Calculated properties

r²SCAN gives Hf substituting for Zr in ZrTaV2Ge2 (space group P4mm) (1 in 4) an electronic density of states near the Fermi level (within about 0.4 eV) of 0.441 states/eV per atom.